{"formula": "Co2NbTe3", "sg": "P2_1/m, No. 11", "xc": "r²SCAN+rVV10", "lattice constant a [Å]": 7.565, "lattice constant b [Å]": 3.749, "lattice constant c [Å]": 10.28}
{"formula": "Ti2HfC", "sg": "Cmmm, No. 65", "xc": "r²SCAN", "lattice constant a [Å]": 4.616, "lattice constant b [Å]": 8.761, "lattice constant c [Å]": 3.088}
{"formula": "TiHf2GeO8", "sg": "Cmmm, No. 65", "case": "Si-for-Ge substitution, on 1 of 4 sublattice sites", "xc": "r²SCAN", "lattice constant a [Å]": 6.515, "lattice constant b [Å]": 6.618, "lattice constant c [Å]": 6.152, "mean distance from the doped site to its 6 nearest neighbours [Å]": 1.833, "change in volume per atom [%]": -0.935}
{"formula": "NiCo2Mo", "sg": "I-4m2, No. 119", "case": "Fe-for-Mo substitution, on 1 of 9 sublattice sites", "xc": "GGA-PBEsol", "lattice constant a [Å]": 3.528, "lattice constant c [Å]": 7.223, "mean distance from the doped site to its 12 nearest neighbours [Å]": 2.491, "change in volume per atom [%]": -0.539}
{"formula": "CsAuNH3", "sg": "C2/c", "case": "Cd substituting for Au, 1 in 8", "xc": "GGA-PBEsol", "lattice constant a [Å]": 7.713, "lattice constant b [Å]": 6.838, "lattice constant c [Å]": 16.35, "mean distance from the doped site to its 4 nearest neighbours [Å]": 2.918, "change in volume per atom [%]": 2.630}
{"formula": "Ge7S2Te5", "sg": "Cm", "xc": "r²SCAN", "lattice constant a [Å]": 7.767, "lattice constant b [Å]": 4.088, "lattice constant c [Å]": 23.44}
{"formula": "Al3Ni5", "sg": "Cmmm, No. 65", "case": "Pt-for-Ni substitution (next to 6 Al and 7 Ni), on 1 of 20 sublattice sites", "xc": "r²SCAN", "lattice constant a [Å]": 6.643, "lattice constant b [Å]": 7.416, "lattice constant c [Å]": 3.742, "mean distance from the doped site to its 13 nearest neighbours [Å]": 2.626, "change in volume per atom [%]": 1.617}
{"formula": "Zn2CdSe2Te", "sg": "Cm, No. 8", "xc": "r²SCAN", "lattice constant a [Å]": 13.92, "lattice constant b [Å]": 4.218, "lattice constant c [Å]": 12.00}
{"formula": "InGa4Al3P8", "sg": "Pm", "xc": "r²SCAN", "lattice constant a [Å]": 6.755, "lattice constant b [Å]": 7.803, "lattice constant c [Å]": 6.760}
{"formula": "Ga7P4Sb3", "sg": "Cm, No. 8", "case": "As-for-Sb substitution (site 1 of 3), on 1 of 9 sublattice sites", "xc": "r²SCAN", "lattice constant a [Å]": 7.009, "lattice constant b [Å]": 4.047, "lattice constant c [Å]": 23.31, "mean distance from the doped site to its 4 nearest neighbours [Å]": 2.427, "change in volume per atom [%]": -1.250}
{"formula": "SnY8Sb3Te4", "sg": "R-3m, No. 166", "xc": "r²SCAN", "lattice constant a [Å]": 8.767, "lattice constant c [Å]": 21.51}
{"formula": "ordered MoS1.5Se0.5", "sg": "P-6m2, No. 187", "case": "Br-for-S substitution (site 3 of 3), on 1 of 18 sublattice sites", "xc": "r²SCAN+D3(BJ)", "lattice constant a [Å]": 3.209, "lattice constant c [Å]": 25.19, "mean distance from the doped site to its 3 nearest neighbours [Å]": 2.660, "change in volume per atom [%]": 1.196}
{"formula": "ordered InP0.25As0.5Sb0.25", "sg": "P1, No. 1", "case": "Si-for-P substitution, on 1 of 4 sublattice sites", "xc": "r²SCAN", "lattice constant a [Å]": 4.346, "lattice constant b [Å]": 7.576, "lattice constant c [Å]": 7.575, "mean distance from the doped site to its 4 nearest neighbours [Å]": 2.586, "change in volume per atom [%]": 0.151}
{"formula": "SnGe5", "sg": "P2_1/m, No. 11", "case": "Ga-for-Sn substitution, on 1 of 8 sublattice sites", "xc": "r²SCAN", "lattice constant a [Å]": 7.126, "lattice constant b [Å]": 4.097, "lattice constant c [Å]": 10.07, "mean distance from the doped site to its 4 nearest neighbours [Å]": 2.451, "change in volume per atom [%]": -1.125}
{"formula": "Cd3AsCl2Br", "sg": "Pm, No. 6", "case": "Te-for-Cl substitution (2-fold site), on 1 of 8 sublattice sites", "xc": "r²SCAN", "lattice constant a [Å]": 7.049, "lattice constant b [Å]": 4.493, "lattice constant c [Å]": 7.357, "mean distance from the doped site to its 2 nearest neighbours [Å]": 2.794, "change in volume per atom [%]": -1.300}
{"formula": "Hf2Sn2S7Se", "sg": "P3m1", "case": "Pb substituting for Sn (next to 6 S), 1 in 6", "xc": "r²SCAN+D3(BJ)", "lattice constant a [Å]": 3.672, "lattice constant c [Å]": 23.89, "mean distance from the doped site to its 6 nearest neighbours [Å]": 2.654, "change in volume per atom [%]": 0.541}